Calculated properties

Crystal & Space group & System & Functional & Remark & Result & measured \\
\hline
Al6CoCu2Ni3 & #38 & neutral Ni vacancy (V(Ni)) (site 1 of 3), simulation box of 24 atoms & HSE12 & - & D(E) averaged from about 0.4 eV below to about 0.4 eV above E_F 0.237 states/eV per atom & - \\
CaGaPdSr(110) surface & #38 & 10.7 Å thick & HSEsol & - & calculated bandgap 0.0 eV & - \\
La6Ir2CoAu & R3 & Li substituting for Au, 1 in 4 & BEEF-vdW & - & ΔE_sub 1.8 eV & - \\
AsCrPd & #189 & P substitutional on As (P(As)) (next to 6 Cr and 3 Pd), 11.1% P-doped & PBEsol+DMFT & - & largest long-lived d-shell local moment in the paramagnetic state 3.320 μB; largest equal-time local magnetic moment of any d shell 3.598 μB & - \\
δ-Al3Pd2 & - & Ge substitutional on Pd (Ge(Pd)), 8.33% Ge-doped & r²SCAN+D3(BJ)-ATM & - & D(E) averaged from about 0.4 eV below to about 0.4 eV above E_F 0.190 states/eV per atom & - \\
Ag3Pt & #221 & Al substitutional on Pt (Al(Pt)), substitution level 1/8 & LDA & - & D(E) averaged from about 0.4 eV below to about 0.4 eV above E_F 0.280 states/eV per atom & - \\
CdO2Zn & #65 & neutral F at an interstitial site (F(i)), simulation box of 32 atoms & HSE06 & - & calculated widest band gap in the vicinity of the Fermi level 1.756 eV; calculated electronic gap between occupied and empty levels 0.000 eV & - \\
Rb2NiH4 & I4/mmm & (100) surface, 11.7 Å film & r2SCAN & - & calculated bandgap 1.5 eV & - \\
MgSSe3Zn3 & #8 & Au substitutional on Mg (Au(Mg)), substitution level 1/4 & r2SCAN & - & ΔE_sub 4.0 eV & - \\
LiLa2FeO6 & R-3 & - & HSE06 & not the ground state & calculated widest band gap in the vicinity of the Fermi level 2.416 eV; calculated electronic gap between occupied and empty levels 2.416 eV; maximum spin magnetic moment on a single atom 2.794 μB & - \\
In4N2PAs & R3m & S substituting for N (site 2 of 2), 1 in 8 & HSE06 & - & D(E) averaged from about 0.4 eV below to about 0.4 eV above E_F 0.068 states/eV per atom & - \\
Al3W & #25 & neutral antisite W on the Al sublattice (W(Al)) (site 2 of 3), simulation box of 32 atoms & r²SCAN+SOC & - & D(E) averaged from about 0.4 eV below to about 0.4 eV above E_F 0.351 states/eV per atom & - \\
Co6Ir5NiW4 & #1 & two solute atoms near each other & MACE-MPA-0 (machine-learned potential) & - & pair interaction energy (negative = attractive) 0.081 eV & - \\
Bi2Ge2Se5(010) surface & #8 & 8.6 Å thick & HSEsol & - & electron affinity 4.3 eV & - \\
MgO & P63mc & (11-20) surface, 6.5 Å film & HSE06 & - & E_surf 1.4 J/m² & MgO (Fm-3m): mean surface energy = 1 J/m² (298 K, in vacuum or inert gas) \\
Cd6Hg3Se2Te8Zn & #6 & - & PBEsol & - & calculated bandgap 0.0 eV & - \\
anti-K2NiF4-type Bi2Ca4O & - & Ge substitutional on Bi (Ge(Bi)), substitution level 1/10 & r²SCAN+SOC & doubtful & ΔE_sub 1.2 eV & - \\
Na2NiO2 & #36 & Ga substitutional on Ni (Ga(Ni)), substitution level 1/6 & r²SCANh & - & calculated widest band gap in the vicinity of the Fermi level 1.165 eV; calculated electronic gap between occupied and empty levels 0.433 eV; M_tot per cell 1 μB; maximum spin magnetic moment on a single atom 0.536 μB & - \\
O3SiZn ilmenite & - & Sn substitutional on Si (Sn(Si)), 25% Sn-doped & DD-r²SCANH & - & calculated widest band gap in the vicinity of the Fermi level 6.519 eV; calculated electronic gap between occupied and empty levels 6.519 eV & - \\
B2 MoW & - & - & HSE06 & - & mean atomic volume 16 Å3/atom & - \\
BaFSbSe2 & #14 & Rb substitutional on Ba (Rb(Ba)), substitution level 1/8 & vdW-DF-cx & doubtful: it includes the strain energy of another functional's geometry & ΔE_sub 3.7 eV & - \\
Sn7Ge2Si7 & P2 & Sb substituting for Sn (site 4 of 5), 1 in 14 & r²SCAN+SOC & doubtful: it includes the strain energy of another functional's geometry & ΔE_sub 0.7 eV & - \\
B4Mn3(100) surface & #71 & 4.4 Å thick & HSE06 & doubtful: it includes the strain energy of another functional's geometry & E_surf 2.6 J/m² & - \\
Ca2Au6Sb & P-3m1 & (10-10) surface, 22.0 Å film & PBEsol & - & work function φ 3.9 eV & - \\
Hf2MoPtSi2 & #31 & Zr substitutional on Hf (Zr(Hf)) (9-fold site), substitution level 1/8 & r2SCAN & - & ΔE_sub -0.2 eV & - \\
S4Te2VZr2 & #8 & neutral H at an interstitial site (H(i)), simulation box of 27 atoms & HSE06+D3(BJ) & - & D(E) averaged from about 0.4 eV below to about 0.4 eV above E_F 0.117 states/eV per atom; spin polarisation in the vicinity of the Fermi level 8.05 %; M_tot per cell 5.423 μB; maximum spin magnetic moment on a single atom 1.862 μB & - \\
NbCu2 & P6/mmm & - & mBEEF & - & calculated bandgap 0.0 eV & - \\
CoAg3Cu2 & P3m1 & - & PBEsol & - & calculated bandgap 0.0 eV & - \\
As2BIn3Sb2(010) surface & #8 & 10.5 Å thick & HSE06 & - & calculated minimum direct energy gap 1.211 eV & - \\
Sb2SnSr2(100) surface & #127 & 8.2 Å thick & PBEsol & - & work function φ 2.7 eV & - \\
Al2AuZr & - & thin film exposing the (001) face, approximately 13 Å thick, indexed in the ordered unit cell, with In on the outermost Al sites & TM & - & D(E) averaged from about 0.2 eV below to about 0.2 eV above E_F 0.687 states/eV per atom & - \\
Fe2IrCo2NiGa2 & P-4m2 & neutral Ir vacancy, 32-atom cell & BEEF-vdW & - & D(E) averaged from about 0.4 eV below to about 0.4 eV above E_F 0.665 states/eV per atom; spin polarisation in the vicinity of the Fermi level -39.34 %; M_tot per cell 32.97 μB; maximum spin magnetic moment on a single atom 2.753 μB & - \\